Al$_5$W (P6$_3$22, no. 182), W excess of 0.2 at.%; r2SCAN + transition-state theory with r2SCAN vibrations (remark: this method missed its lab check on diffusion in compounds; a lower path may exist); Arrhenius activation energy at 300 °C of the net-transport (not tracer) diffusivity of W (in the basal plane): 2.89 eV; log10 of the net-transport (not tracer) diffusivity of W in cm²/s at 100 °C (in the basal plane): -42.6; log10 of the net-transport (not tracer) diffusivity of W in cm²/s at 300 °C (in the basal plane): -29.0; log10 of the net-transport (not tracer) diffusivity of W in cm²/s at 400 °C (in the basal plane): -25.2; prefactor of the net-transport (not tracer) diffusivity of W (in the basal plane): 0.0003 cm²/s; activation volume of the net-transport (not tracer) diffusivity of W (in the basal plane): 0.91 atomic volumes
W$_5$Si$_3$ (I4/mcm, no. 140), exactly stoichiometric; r2SCAN + transition-state theory with r2SCAN vibrations (remark: this method missed its lab check on diffusion in compounds; leaves out a mechanism that could be faster; a lower path may exist); Arrhenius activation energy at 300 °C of the net-transport (not tracer) diffusivity of W (in the basal plane): 5.02 eV; log10 of the net-transport (not tracer) diffusivity of W in cm²/s at 100 °C (in the basal plane): -67.9; log10 of the net-transport (not tracer) diffusivity of W in cm²/s at 300 °C (in the basal plane): -44.3; log10 of the net-transport (not tracer) diffusivity of W in cm²/s at 400 °C (in the basal plane): -37.7; prefactor of the net-transport (not tracer) diffusivity of W (in the basal plane): 0.8 cm²/s; activation volume of the net-transport (not tracer) diffusivity of W (in the basal plane): 1.20 atomic volumes